## Be2(HPO3)(H2PO2)2 [Cm]
PBE results
calculated lowest direct bandgap: 4.60 eV

## orthorhombic BeLi₂O₂ [Amm2]
HSE06 results
calculated lowest direct bandgap: 4.50 eV

## Tl2Au4Se3 [Pmmn]
HSE06 results
calculated lowest direct bandgap: 1.52 eV

## RbMnF5 [Immm]
r2SCAN+U results
calculated lowest direct bandgap: 2.35 eV

## triclinic Al₂GeMgO₆ [P1̄]
r2SCAN results
calculated lowest direct bandgap: 5.00 eV

## chalcopyrite silver aluminum telluride
HSE06 results
calculated lowest direct bandgap: 2.09 eV
mass density: 5.25 g/cc
formation energy ΔEcp relative to the most competing phases: -71 meV atom⁻¹
experimental value: band gap = 2.2 eV (chalcopyrite)

## RbLuW2O8 [Pbcn]
r2SCANh results
calculated lowest direct bandgap: 5.57 eV
calculated band gap with SOC: 5.54 eV
mass density: 6.54 g/cc
formation energy ΔEcp relative to the most competing phases: 18 meV atom⁻¹

## tetragonal CdSiP₂ (cadmium silicon phosphide) [I4̄2d]
HSE06 results
calculated lowest direct bandgap: 2.00 eV
experimental value: smallest direct gap = 2.75 eV (chalcopyrite, 300 K, A, B, C transitions unresolved, electroreflectance)

## tetragonal Br₄Rb₂Sr [I4/mmm]
HSE06 results
calculated lowest direct bandgap: 5.22 eV

## rhombohedral LiS₂Tl [R3̄m]
r2SCANh results
calculated lowest direct bandgap: 1.48 eV
calculated band gap with SOC: 1.38 eV
mass density: 5.79 g/cc
formation energy ΔEcp relative to the most competing phases: 106 meV atom⁻¹

## rhombohedral BaI₆Pb₂ [R3̄]
HSE06 results
calculated lowest direct bandgap: 3.73 eV

## monoclinic Fe₅NaO₈ [C2/m]
r2SCAN+U results
calculated lowest direct bandgap: 0.91 eV